We ran PBEsol on tetragonal GeScSbSe₄ (I4̄m2) (-2.4% axial strain in the [001] direction) and found that its ΔE vs. the undeformed cell is 6.140 meV atom⁻¹ and its σ_uniaxial (tensile > 0) is -3.537 GPa.
When tetragonal ordered Sn₀.₅Ge₀.₅ (I4̄m2) ((110)-plane biaxial strain: -1%) is calculated with GFN1-xTB (tight binding), the ΔE vs. the undeformed cell is 2.245 meV atom⁻¹ and the ⟨σ_∥⟩ (tension positive) is -1.833 GPa.
We ran SevenNet-l3i5 (machine-learned potential) on orthorhombic Ti₃Ba₄O₁₀ (Cmce) (-2.25% [010] uniaxial strain, lateral dimensions fixed) and found that its ΔE vs. the undeformed cell is 4.633 meV atom⁻¹ and its σ_uniaxial (tensile > 0) is -4.781 GPa.
We ran PBEsol on monoclinic ordered Ga₀.₂₅Al₀.₇₅N (Pm) (+1.2% axial strain in the [100] direction) and found that its ΔE vs. the undeformed cell is 1.452 meV atom⁻¹ and its σ_uniaxial (tensile > 0) is 3.709 GPa.
When wurtzite GaN (P63mc) (+1.5% biaxial strain in the (0001) plane) is calculated with GFN1-xTB (tight binding), the ΔE vs. the undeformed cell is 3.800 meV atom⁻¹ and the ⟨σ_∥⟩ (tension positive) is 3.055 GPa.
When cubic ordered Si₀.₆₂₅Ge₀.₃₇₅ (P4̄3m) (under biaxial strain of -3% in the (110) plane, other dimensions fixed) is calculated with GFN1-xTB (tight binding), the ΔE vs. the undeformed cell is 26.47 meV atom⁻¹ and the ⟨σ_∥⟩ (tension positive) is -6.606 GPa.
We ran SevenNet-0 (machine-learned potential) on MgZn3O4 (Cm) (+3% uniaxial strain along [001]) and found that its ΔE vs. the undeformed cell is 3.947 meV atom⁻¹ and its σ_uniaxial (tensile > 0) is 3.501 GPa.
We ran Tersoff (force field) on orthorhombic tridymite (SiO2) (C2221) (+3% uniaxial strain along [010]) and found that its ΔE vs. the undeformed cell is 4.092 meV atom⁻¹ and its σ_uniaxial (tensile > 0) is 2.896 GPa.
When a 2D sheet of tungsten telluride (WTe₂) (uniaxial ε = -1.5% along the shortest lattice translation) is calculated with Stillinger-Weber (force field), the ΔE vs. the undeformed cell is 2.207 meV atom⁻¹ and the uniaxial stress as force per unit width (positive for tension) is -1.287 N/m.
We ran SevenNet-l3i5 (machine-learned potential) on monoclinic lithium metaborate (-2.25% axial strain in the [001] direction) (remark: doubtful: it relaxed to a cell whose proportions differ from the given one's by over 8%) and found that its ΔE vs. the undeformed cell is 0.669 meV atom⁻¹ and its σ_uniaxial (tensile > 0) is -0.937 GPa.
When GeSi3 (R3m) (-0.75% biaxial strain in the (0001) plane) is calculated with GFN1-xTB (tight binding), the ΔE vs. the undeformed cell is 1.406 meV atom⁻¹ and the ⟨σ_∥⟩ (tension positive) is -1.339 GPa.
When trigonal ordered W₀.₇₅Mo₀.₂₅STe (P3m1) ((0001)-plane biaxial strain: -1%) is calculated with rev-vdW-DF2, the ΔE vs. the undeformed cell is 3.009 meV atom⁻¹ and the ⟨σ_∥⟩ (tension positive) is -2.216 GPa.